Compound, Symmetry, Case, Theory, Result
Ta3Au7Cd6, "P4/mmm, #123", non-spin-polarized, r2SCAN+rVV10, density ρ 14.75 g/cm³; cohesive energy of the solid 3.91 eV/atom; electronic density of states at the Fermi level N(E_F) 0.326 per eV per atom
low-cristobalite gallium phosphate, -, -, "crystal optics for second-harmonic generation (r2SCAN's bands, shifted to HSE06's gap)", birefringence at a wavelength of 1064 nm 0.008
Li2AlSi3, "P-4m2, #115", -, DFT (r2SCAN), E_f -0.04 eV/atom
TlI3, R-3m, -, r2SCAN+rVV10, lowest optical phonon frequency -14 cm⁻¹; highest zone-centre vibrational frequency including the LO shift 167 cm⁻¹
NaMoO2(AsO4), Pca21, -, DFT (r2SCAN), electronic dielectric constant 3.31; lowest optical phonon frequency at Γ 44 cm⁻¹; highest zone-centre vibrational frequency including the LO shift 995 cm⁻¹; mean infrared-active phonon frequency 195 cm⁻¹
half-Heusler LuNiBi, -, -, r2SCAN+rVV10, volume 21.1 Å³/atom
TiCuGa, "P6_3/mmc, #194", -, r2SCAN+rVV10, magnetic moment per atom 0.00 μB per atom
ScZrTc, P4/mmm, -, r2SCAN+rVV10, E_f -0.19 eV/atom